Calculated properties

formula	space group	method	result
La2NiPt4As3	P-4m2	r2SCAN	Ni spin moment magnitude (with SOC) 0.58 μ_B
CrTiIrO6	P4_2nm	r2SCAN+U	Cr spin moment magnitude (with SOC) 2.25 μ_B; Ir spin moment magnitude (with SOC) 0.60 μ_B; net spin magnetisation including spin-orbit coupling 1.22 μB per formula unit
CoNb3Te6	P6_322	r2SCAN	Co spin moment magnitude (with SOC) 2.01 μ_B
PtAlO4	I41md	r2SCAN	Pt spin moment magnitude (with SOC) 0.25 μ_B; O spin moment magnitude (with SOC) 0.13 μ_B; net spin magnetisation including spin-orbit coupling 0.89 μB per formula unit
FePt5Sb	P4/mmm	r2SCAN	Fe spin moment magnitude (with SOC) 3.60 μ_B; Pt spin moment magnitude (with SOC) 0.18 μ_B
Bi2NiPtO6	R3	r2SCAN+U	Ni spin moment magnitude (with SOC) 1.67 μ_B
NpOSe	P4/nmm	r2SCAN	Np spin moment magnitude (with SOC) 2.61 μ_B; net spin magnetisation including spin-orbit coupling 2.88 μB per formula unit
EuRuTeO6	P-31c	r2SCAN	Eu spin moment magnitude (with SOC) 6.31 μ_B; Ru spin moment magnitude (with SOC) 0.89 μ_B; net spin magnetisation including spin-orbit coupling 4.98 μB per formula unit
Y5Co2Pt	I4/mcm	r2SCAN	Co spin moment magnitude (with SOC) 1.18 μ_B
NaNpO2(AsO4)	P-1	r2SCAN	Np spin moment magnitude (with SOC) 0.74 μ_B; net spin magnetisation including spin-orbit coupling 0.93 μB per formula unit
Ti2Ir5ZnB2	P4/mbm	r2SCAN	Ti spin moment magnitude (with SOC) 0.35 μ_B
La3PuO8	Cmcm	r2SCAN	Pu spin moment magnitude (with SOC) 1.05 μ_B